Simulation summary

formula & space group & system & theory & MLIP migration barrier of interstitial H along the lowest-energy path [eV] \\
\hline
ErCu2Ge2 & I4/mmm & ion: H, by: interstitial, directions: 1 & a learned potential (on structures that it relaxed and DFT didn't) & 0.32 \\
hexagonal Os$_4$B$_5$ & P6$_3$/mmc, #194 & ion: H, by: interstitial, directions: 1 & a learned potential (on structures that it relaxed and DFT didn't) & 0.83 \\